Calculated properties

Crystal; Space group; Theory; Formation energy [eV/atom]
Sm₄GaSbS₉; Aea2; SCAN; -1.78